## LaRb3O3 (Imma, no. 74)
r2SCAN results
field gradient Vzz (La): 26.5 ×10²¹ V/m²
field gradient's asymmetry (La): 0.73
quadrupole coupling size (La): 132 MHz
highest NQR line (La): 26.7 MHz